CsH3P2O7·H2O (P-1, No. 2); r2SCAN; Vzz at the Cs nucleus: 2.99 ×10²¹ V/m²; asymmetry parameter of the electric field gradient at Cs: 0.52; magnitude of the Cs quadrupole coupling constant: 0.248 MHz; highest pure quadrupole resonance frequency of cesium: 0.052 MHz